RPBE on r²SCAN geometries gives Nb impurity in iridium monosilicide (IrSi) in Pnma, No. 62 (rich limits set by the pure elements or spontaneous vacancies, ignoring other compounds) (remark: not checked against measurements) an equilibrium interstitial diffusion activation energy Q in the Ir-rich limit, measured from its lowest-energy site of 3.53 eV and an equilibrium interstitial diffusion activation energy Q in the Si-rich limit, measured from its lowest-energy site of 4.11 eV.